Simulation summary

interstitial H at the Σ7 (321)[-111] symmetric tilt grain boundary in CsCl-type RuAl, 1.0 solute atoms per nm²
functional: RPBE
remark: not checked against measurements
E$_{seg}$ at the most stable site vs. the same site type in bulk RuAl (negative if bound): -0.40 eV